Computed values

| Crystal | Symmetry | Case | Method | Result |
|---|---|---|---|---|
| tetragonal Ba₂F₂Te₂Zn | P4̄m2 | +1.12% shear strain between [001] and [100] | PBEsol | strain energy Es 0.308 meV atom⁻¹; shear stress τ 0.342 GPa |
| thortveitite (Sc2Si2O7) | C2/m | +2.4% biaxial strain in the (001) plane, other dimensions held | rigid-ion Morse (force field) | strain energy Es 14.56 meV atom⁻¹; average in-plane stress (tensile positive) 7.814 GPa |